Computed values

the gas-phase reaction GaF3(PMe3) → GaF3 + PMe3 was studied in PBE0-D3(BJ), where its Ga-P distance to the leaving ligand in the reactant equals 2.386 Å, its total Wiberg-Mayer bond order to the leaving ligand equals 0.64, its relaxed force constant of the bond that breaks equals 117 N/m, its Bader charge on the leaving ligand in the reactant equals 0.34 e and its electronic dissociation energy to unrelaxed fragments equals 237 kJ/mol.

Within PBE0-D3(BJ), the gas-phase reaction GaH3(PMe3) → GaH3 + PMe3 is found to have a Ga-P distance to the leaving ligand in the reactant of 2.427 Å, a total Wiberg-Mayer bond order to the leaving ligand of 0.69, a relaxed force constant of the bond that breaks of 85 N/m, a Bader charge on the leaving ligand in the reactant of 0.21 e and an electronic dissociation energy to unrelaxed fragments of 142 kJ/mol.